| Formula | Symmetry | System | Functional | Electron affinity (EA) [eV] |
|---|---|---|---|---|
| GaMoO4 (gallium molybdenum oxide) | I4_1md, No. 109 | (110) facet, a half layer of O termination above a half layer of O, GaMo, 2 O, 2 O and GaMo, from the bulk band edges | hybrid DFT (HSE06) | 5.23 |
| FeGaF6 (iron gallium fluoride) | R-3, No. 148 | (01-12) facet, a half layer of F termination above 2 F, FeGa, 2 F and 2 F, from the bulk band edges | r²SCAN+U | 6.92 |